Simulation summary

crystal; space group; system; functional; work function [eV]; measured
MgHfIr2; Fm-3m; (331) surface; r2SCAN; 4.15; -
(100)-oriented tetragonal PtHg surface; P4/mmm, no. 123; -; r2SCAN; 4.41; -
MgAu3; I4/mmm; (112) surface; r2SCAN; 4.53; -
(102)-oriented tetragonal MgNiN surface; P42/mmc, no. 131; -; r2SCAN; 3.72; -
(112)-oriented tetragonal Fe2B surface; I4/mcm, no. 140; -; r2SCAN; 4.02; Fe2B (I4/mcm): work function = 3.3 eV
Zr3AlGe2Si3; Cmcm; (301) surface; r2SCAN; 4.02; -
(001)-oriented monoclinic V8GaC4 surface; C2/m, no. 12; -; r2SCAN+rVV10; 4.20; -
ZrAs2; I4/mcm; (312) surface; r2SCAN; 4.63; -